{"formula": "WCoSi", "sg": "Pnma, No. 62", "xc": "r²SCAN", "bulk modulus [GPa]": 276}
{"formula": "BaMg₂Ga₂N₄", "sg": "P4/m, No. 83", "xc": "r²SCAN", "bulk modulus [GPa]": 128}
{"formula": "V₂CN", "sg": "R3m, No. 160", "xc": "r²SCAN", "bulk modulus [GPa]": 317}
{"formula": "Y2Ir5P2", "sg": "R-3m", "xc": "r²SCAN", "bulk modulus [GPa]": 215}
{"formula": "PbGd₂O₂", "sg": "I4/mmm, No. 139", "xc": "r²SCAN", "bulk modulus [GPa]": 63}
{"formula": "BaCaAu₂Ge₂", "sg": "P3̄m1, No. 164", "xc": "r²SCAN", "bulk modulus [GPa]": 59}
{"formula": "ScCuSi", "sg": "Pnma, No. 62", "xc": "PBE", "bulk modulus [GPa]": 114}
{"formula": "KIr2As2", "sg": "I4/mmm", "xc": "r2SCAN+rVV10", "bulk modulus [GPa]": 67}